Cs6Cr7Te10 in Amm2 by HSE06 → computed minimum direct energy gap 1.80 eV
Sn3O4 in P21/c by HSE06 → computed minimum direct energy gap 2.76 eV
Ag6Sn3Ge4Si3P12 in R3 by HSE06 → computed minimum direct energy gap 0.63 eV
Be2Si2C3 in P42/nmc by HSE06 → computed minimum direct energy gap 1.75 eV
ScSbS3 in R3m by HSE06 → computed minimum direct energy gap 1.70 eV
AgPtRhO4 in P2/m by HSE06 → computed minimum direct energy gap 2.98 eV
BeBPS in Pmn21 by HSE06 → computed minimum direct energy gap 3.02 eV, density ρ 2.66 g/cm^3, formation energy ΔEcp relative to the most competing phases 175 meV atom⁻¹
K4Sn2Sb2BrCl in R3m by HSE06+D3 → computed minimum direct energy gap 1.74 eV, density ρ 3.77 g/cm^3, formation energy ΔEcp relative to the most competing phases 14 meV atom⁻¹
Al3SbTe3 in Amm2 by HSE06 → computed minimum direct energy gap 1.41 eV
YSb3Se6 in P21/c by r2SCANh → computed minimum direct energy gap 2.17 eV, density ρ 5.14 g/cm^3, formation energy ΔEcp relative to the most competing phases 23 meV atom⁻¹
nitrosonium hexafluorophosphate in P21 by HSE06 → computed minimum direct energy gap 4.65 eV
CdZnAs4 in F222 by HSE06 → computed minimum direct energy gap 1.63 eV